First-principles data

Cu on La's site in hexagonal La2O3 in P-3m1 (charge +1, spin 1/2, about C1 symmetry, nucleus: La with 7 O at 2.33 to 2.81 Å, 2.81 Å from the atom with the most spin) was studied in hybrid DFT (HSE06) (remark: a lower, rearranged state exists; the isotropic part lacks core polarization), where its principal ¹³⁹La hyperfine value (smallest in size) equals -10.9 MHz, its principal ¹³⁹La hyperfine value (middle in size) equals -12.3 MHz and its principal ¹³⁹La hyperfine value (largest in size) equals -14.2 MHz.